First-principles data

Crystal, Symmetry, System, Method, Remark, Result
hydrogenated amorphous silicon carbon nitride (SiCN:H) with 21 at.% H (model composition Si46N32C26H28), -, "one Xe atom, at the minimum-energy site of one simulation cell, centre 2.35 Å from the closest atom of the guest-free glass, closest contact Xe···H = 2.54 Å", rev-vdW-DF2 on r2SCAN+rVV10 geometries, not checked against measurements; the glass is a bond-switching model, "solution energy (relative to the free gas, negative if bound) 0.35 eV"
wurtzite AlN, P63mc, interstitial O, HSE06, a lower state may be missing; the host's gap may be too narrow; this method missed its lab check, (+/0) CTL above the VBM 1.10 eV; (+/0) CTL below the CBM 4.50 eV; (0/2-) CTL above the VBM 3.31 eV; (0/2-) CTL below the CBM 2.29 eV
dissociation of adsorbed SiH2F2 into adsorbed SiHF2 and adsorbed H on the Ru/Si-terminated (110) surface of CsCl-type RuSi, -, -, RPBE//rev-vdW-DF2, it probably has a faster way to split, energy barrier for the surface reaction from the adsorbed initial state 0.41 eV; transition-state energy relative to the gas-phase reactant -0.53 eV
adsorbed HfCl4 on bare Mo(110), -, molecularly adsorbed at 0.89 per nm², r2SCAN+rVV10, -, surface deformation energy 0.29 eV; adsorbate strain energy (distortion/interaction analysis) 3.37 eV; interaction energy of the deformed adsorbate and surface -6.89 eV; nonlocal dispersion component of E_ads -0.80 eV; zero-point vibrational energy difference upon adsorption 0.01 eV; maximum harmonic frequency of the adsorbate 284 cm^-1
4H-SiC, P63mc, "Mg on C's site, 4H polytype, quasi-cubic (k) C site, neutral, Mg relaxed off the site, like an interstitial beside a vacancy", PBEsol (partly with r2SCAN force constants) + T-matrix, "not checked against measurements; from a small supercell, whose images affect the defect strongly", phonon frequency at the scattering resonance 5.2 THz
wurtzite GaN with Be on 2.08% of the cation sites and O on 2.08% of the anion sites, -, "fully relaxed Ga47BeN47O supercell, one special quasi-random structure", LDA, not checked against measurements, "κ⊥ (static, perpendicular to c, fixed strain) 9.95; εzz (static, z ∥ c) at constant strain 10.75"
amorphous InGaZnO4 of low density (5.24 g/cm³), -, "In atom (bonded to 6 O; 2.59 Å from the defect) at an O vacancy holding two H (charge +2; as one H on metal and a hydroxyl; the missing O was bonded to 2 Ga and 2 Zn; nearest metals Ga at 1.8 Å, Ga at 1.9 Å, Zn at 2.6 Å, Zn at 3.4 Å and Zn at 3.6 Å)", HSE06 on r2SCAN geometries, "such values missed their lab check, which had only other elements; a learned potential made the glass; includes a lasting rearrangement of the glass; the sign means little, as η is near 1", ¹¹⁵In quadrupolar coupling constant C_Q 145 MHz
intermediate in the aqueous cleavage of the Si-O bond of Si(CH3)3-OSi(OH)3 (a cluster model of a silylated oxide or low-k film) by acetic acid, -, "3 further explicit waters, etchant at 1 mol/L, associative path; at this point: adduct", ωB97M-V/SMD//B3LYP-D4, -, WBI of the Si–O bond to the leaving group 0.39; IAO partial charge of the central Si 1.48 e; net atomic charge of the leaving O from IAO population analysis -0.99 e
CF on clean RuAl(110), -, molecularly adsorbed at 1.00 per nm², RPBE, "at best metastable, as a reacted form is lower in r2SCAN+rVV10", shortest bond from adsorbate C to surface Ru 1.94 Å
dissociation of adsorbed AlH3 into adsorbed AlH2 and H on Ru(0001), -, -, harmonic transition-state theory on r2SCAN+rVV10//rev-vdW-DF2, the same calculation in rev-vdW-DF2 missed its lab check on barriers, "base-10 logarithm of the forward reaction rate constant in s⁻¹ at 200 °C 13.0; base-10 logarithm of the forward reaction rate constant in s⁻¹ at 300 °C 13.1; base-10 logarithm of the forward reaction rate constant in s⁻¹ at 400 °C 13.1; log₁₀(k_−1/s⁻¹), reverse step, per site with θ = 1 for each reacting adsorbate, T = 300 °C 12.8; log10 of the reactive sticking probability at 300 °C 0.0"
amorphous 3:1:1 indium-gallium-zinc oxide, -, "O atom (bonded to 2 Ga and 1 Zn; 2.90 Å from the defect) at interstitial H (charge -1; as H on metal; nearest metals Zn at 1.7 Å, In at 1.9 Å, Zn at 2.5 Å, Ga at 3.0 Å and In at 3.1 Å)", r²SCAN, such values missed their lab check; a learned potential made the glass; usually not the lowest form at this charge, C_Q(¹⁷O) 4.61 MHz; EFG asymmetry parameter η 0.49
the gas-phase dissociation TiCp(OMe) → Ti(OMe) + Cp, -, -, ωB97M-V//ωB97X-D3(BJ), not checked against measurements; a ground state's spin is unsure, BDE(0 K) 4.57 eV
OH-terminated a-WO3 (4.1 OH/nm²) as a model for tungsten native oxide, -, "reaction O-H* + MoO2Br2 → O-MoO2Br* + HBr, in-plane cell area 1.46 nm²", r2SCAN+rVV10, one patch of a glass that a learned potential made, H–Br separation at the saddle point for the bond that forms 1.55 Å; Mo–O separation at the saddle point for the bond that forms 2.09 Å; dTS(O–H) of the bond cleaved in the reaction 1.41 Å; dTS(Mo–Br) of the bond cleaved in the reaction 2.98 Å; lower bound on the imaginary frequency of the transition state 358 cm^-1; zero-point energy correction to the transition-state energy relative to the separated reactants -0.12 eV
O-site N in amorphous In-Zn mixed oxide ([In]:[Zn] = 5:1), -, "at an O site with original In–O bond lengths of 2.09, 2.14 and 2.19 Å, EF at the CBM, referenced to ½N2 and ½O2", r²SCAN, "a learned potential made the glass; not checked against measurements, and a related check on crystals missed; a single hole may be bound too weakly; one site in one model", "defect formation energy, q = 0 4.76 eV"
"Si(100)-(2×1), with one H on each dimer atom", -, "reaction Si-H* + MoCl5 → Si-MoCl4* + HCl (ligand exchange on a hydrogen-ended surface), 1.18 nm² cell", r2SCAN+rVV10, -, TS distance between the H and Cl atoms that become bonded 1.58 Å; TS distance between the Mo and Si atoms that become bonded 2.86 Å; TS bond length of the Si–H bond that is cleaved 1.83 Å; TS bond length of the Mo–Cl bond that is cleaved 2.63 Å; lower bound on the TS imaginary frequency 467 cm^-1
"CH3NH2(a) → CH3(a) + NH2(a), CoSi2(110), Co/Si termination", -, -, rev-vdW-DF2, -, "C–N distance in the transition state, breaking bond 1.96 Å; ν_imag of the transition state (magnitude, slab frozen) 632 cm^-1; net Bader charge on the adsorbate in the activated complex -0.30 e; ZPE difference between transition state and initial state -0.14 eV"
gas-phase reaction WO2(NMe2)2 → WO2(NMe2) + NMe2, -, -, a collision-limit estimate on r2SCAN-D4//PBE0-D3(BJ), not checked against measurements, log10 of the upper limit to the high-pressure-limit rate constant (s⁻¹) at 200 °C -18.7; log10 of the upper limit to the high-pressure-limit rate constant (s⁻¹) at 300 °C -11.9; log10 of the upper limit to the high-pressure-limit rate constant (s⁻¹) at 400 °C -7.2
gas-phase dissociation InMeCl2⁻ → InMeCl⁻ + Cl, -, -, ωB97M-V//ωB97X-D3(BJ), not checked against measurements, dissociation energy (T = 0 K) 3.46 eV
"wurtzite AlN co-doped with 25% Mg and 25% Zr on the cation sublattice, with the dopants filling adjacent basal planes one after another", -, unstrained Al24Mg12Zr12N48 supercell, r2SCAN+rVV10, the same calculation in HSE06 missed its lab check, computed energy gap (counting any defect levels) 2.1 eV
uncovered (110) face of tungsten, -, "O atom (in C8H8O2Ru; bonded to C, and to W of the surface; one of 2 alike) of reacted tricarbonyl(1,3-cyclohexadiene)ruthenium (split into C8H8O2Ru (on W) and CO (on W)), surface concentration Γ = 0.88 nm⁻²", PBEsol ΔSCF on r2SCAN+rVV10 geometries, "its lab check passed, but had no case like this; other products may be lower", O 1s core-level binding energy relative to EF (calibrated against one experimental peak) 530.91 eV
zincblende SiGe, -, "phosphorus–vacancy defect pair (P_Ge–V_Si), an ordered alloy, charge +1, atom: Si with 1 P at 2.29 Å and 3 Ge at 2.39 to 2.42 Å, 2.3 Å from the defect", HSE06 ΔSCF on r2SCAN geometries, such values missed their lab check; one k-point can split like atoms by about 0.3 eV; the frozen core may make Si's shifts 10 to 20% too large, ΔBE(Si 2p) vs. defect-free bulk 0.44 eV
uncovered (111) face of rhodium, -, "F atom (bonded to Mo, and to Rh of the surface; one of 4 alike) of intact adsorbed MoF6, surface concentration Γ = 1.01 nm⁻²", r2SCAN on r2SCAN+rVV10 geometries, -, "F Bader charge (ground state) -0.61 e; Bader charge on core-ionised F, counting the hole's positive charge -0.02 e; ΔN_Bader of the adsorbate (core-hole state minus ground state, overestimates charge transfer) 0.59; range of initial-state F 1s core-level shifts among like atoms (max − min) 0.55 eV"
gaseous Si(SiMe3)F3, -, -, PBE0-D3(BJ), -, "permanent dipole moment 3.48 D; HOMO energy level -8.37 eV; computed HOMO–LUMO gap 8.00 eV; E_ZPVE 317.7 kJ mol⁻¹; standard absolute molar entropy, 298 K 442 J/(mol K); wavenumber of the strongest IR-active mode in the harmonic approximation 930 cm^-1"
the Σ17 (223)[1-10] symmetric tilt grain boundary in bcc Nb, -, -, RPBE, the same calculation in r2SCAN missed its lab check, interfacial energy of the grain boundary 0.901 J/m²
beta-Si3N4, P63/m, "Ga on Si's site, charge 0, spin 1/2, about Cs symmetry, nucleus: Si with 4 N at 1.68 to 1.76 Å, 3.48 Å from the atom with the most spin, mean of 2 alike", PBEsol on HSE06 geometries, -, net spin within the atom's Voronoi cell 0.001 electrons
amorphous In-Ga-Zn oxide (In:Ga:Zn = 5:1:6), -, "O atom (bonded to 1 In, 1 Ga and 2 Zn; 3.18 Å from the defect) at interstitial H (charge -1; as H on metal; nearest metals Zn at 1.7 Å, Zn at 1.7 Å, Zn at 1.8 Å, In at 2.9 Å and Zn at 3.3 Å)", r²SCAN, "not checked against measurements; a learned potential made the glass; usually not the lowest form at this charge; includes a lasting rearrangement of the glass; without the cell's charged background, about 0.2 eV higher per unit of positive charge; with the core hole its sign may differ", "ΔEB(O 1s, initial state) with respect to the pristine-film O average 0.02 eV; ΔEB(O 1s, initial state) with respect to the same site in the defect-free cell -0.02 eV"
pristine NiO(100) surface, -, 1.38 nm² slab cell, HSE06//r2SCAN+rVV10, -, "valence band maximum of the slab relative to vacuum -5.60 eV; lowest empty electronic level of the slab, measured from vacuum -2.01 eV"
hydroxylated monoclinic ZrO2(-111) with 4.5 bridging OH nm⁻², -, "reaction [C5H7O2]* + Ru(tmm)(CO)3 → [C5H7O2]Ru(tmm)(CO)2* + CO (Ru(tmm)(CO)3 = tricarbonyl(trimethylenemethane)ruthenium) at a full inhibitor layer of acetylacetone (enol) (bound by Hacac + OH* → C5H7O2* + H2O; 3.0 per nm²), in-plane cell area 1.33 nm²", r2SCAN+rVV10, "not checked against measurements; from a constrained structure, not a true saddle", transition-state energy relative to the separated reactants 4.55 eV; activation energy from the adsorbed state 5.02 eV
Ni(acac)2 on hydroxylated α-Al2O3(0001) (15.3 bridging OH/nm²), -, molecularly adsorbed at 0.73 per nm², r2SCAN+rVV10, -, surface deformation energy 0.10 eV; adsorbate strain energy (distortion/interaction analysis) 0.11 eV; interaction energy of the deformed adsorbate and surface -1.88 eV; nonlocal dispersion component of E_ads -0.86 eV
wurtzite GaN, P63mc, -, HSE06, -, d(N–Ga) for the 3 closest Ga atoms 1.94 Å; stretching force constant between nitrogen and each of its 3 nearest gallium atoms 8.1 eV/Å²; d(N–Ga) for the 4th nearest Ga atom 1.95 Å; spring constant along the line from nitrogen to the 4th closest gallium atom 7.6 eV/Å²
gas-phase dissociative electron attachment e⁻ + pyridazine → C4H3N2⁻ (SMILES [c]1ccnnc1) + H, -, -, PBE0-D3(BJ)//ωB97X-D3(BJ), not checked against measurements, 0 K thermochemical threshold energy 2.94 eV
gas-phase oxidative addition RhCp + HI → RhHCpI, -, -, ωB97X-D3(BJ), -, 298 K reaction entropy at 1 bar -139.2 J/(mol K); ΔZPE_rxn 12.5 kJ mol⁻¹